DFT results

formula; symmetry; case; method; DOS near EF (about ±0.4 eV) [states/eV per atom]
La2Rh3Al; R-3m; neutral Rh on the La site, 24 atoms per supercell; optB88-vdW; 0.518